Within r2SCAN, Au₄In₃Si (Pmm2) is found to have a lightness in the CIE L*a*b* color space of 91, an a* coordinate in CIELAB color space of 0.00, a b* (CIELAB color) of 1 and a colour coordinate C* (CIELAB) of 1.
Within r2SCAN, Sc₂RuGe (P4/mmm) is found to have a Ge 4p orbital occupancy per atom of 3.1 and an occupied Ge 4p band centre relative to EF of -3.19 eV.
Ba₂Pd₆GaGe (C2/m) was studied in r2SCAN, where its closest Pd–Ge contact distance equals 2.48 Å, its closest Pd–Ga contact distance equals 2.53 Å and its closest Ba–Pd contact distance equals 3.19 Å.
Within r2SCAN, SrIr₂Al₉ (I4₁/amd) (remark: metallic, and in good metals electrons carry most of the heat) is found to have a B/G of 2.01, a vl of 5.67 km/s, a transverse sound velocity of 3.10 km/s, a mean sound velocity vm of 3.46 km/s, a Debye temperature (ΘD) of 402 K and a lower limit of lattice thermal conductivity of 1.0 W/m·K.
Within r2SCAN+U shifted to the HSE06 gap, InCrO₃ (R3̄) is found to have a RI at 589 nm (polarization ⊥ c) of 2.17 and a refractive index n in the crystallographic c direction at λ = 589 nm of 2.13.
Within r2SCAN, Sc₄GaS₃ (I4/mmm) is found to have an elastic tensor component C11 of 221 GPa, an elastic tensor component C12 of 33.3 GPa, an elastic tensor component C13 of 31.0 GPa, an elastic tensor component C33 of 210 GPa, an elastic tensor component C44 of 48.2 GPa and an elastic tensor component C66 of 48.2 GPa.
La4InSbN (Cmcm) was studied in r2SCAN+rVV10, where its Bader partial charge averaged over La sites equals 1.37 e, its Bader partial charge averaged over In sites equals -1.83 e, its Bader partial charge averaged over Sb sites equals -1.84 e and its Bader partial charge averaged over N sites equals -1.81 e.
Within r2SCAN, LaCu₂GeSi (I4mm) is found to have a density of electronic states at εF of 0.29 per eV per atom.
Within r2SCAN shifted to the HSE06 gap, barium nitride hydride (R3̄m) is found to have a RI (long-wavelength limit) of 2.37, an ion-clamped dielectric constant of 5.62, an index of refraction at 589 nm of 2.69, an optical birefringence (λ → ∞) of 0.008, a birefringence at a wavelength of 589 nm of 0.003 and a photon energy at which the direct absorption coefficient reaches 1 μm⁻¹ of 2.26 eV.
Within GW (G₀W₀@r2SCAN), LaY₇O₁₂ (C2/c) is found to have a calculated energy gap of 6.03 eV.
Within r2SCAN+rVV10, C₁₀H₁₀Cl₆N₂Os (Ibam) is found to have an E_coh with spin-orbit coupling of 4.63 eV per atom.
K₂ThTe₃O₁₂ (Pnma) was studied in r2SCAN shifted to the HSE06 gap, where its n (E ∥ a, λ = 589 nm) equals 1.92, its RI at 589 nm (along b) equals 1.87 and its refractive index n in the crystallographic c direction at λ = 589 nm equals 1.89.